CaSc2Te4 (No. 12) was studied in r2SCAN+rVV10, where its shear modulus G equals 23 GPa and its E-modulus equals 57 GPa. NbCoRu (No. 194) was studied in r2SCAN, where its shear modulus G equals 109 GPa and its E-modulus equals 285 GPa. Within r2SCAN+rVV10, TiSCl (No. 59) is found to have a shear modulus G of 27 GPa and an E-modulus of 63 GPa. Within r2SCAN+rVV10, CsMo6Te7 (No. 148) is found to have a shear modulus G of 13 GPa and an E-modulus of 34 GPa.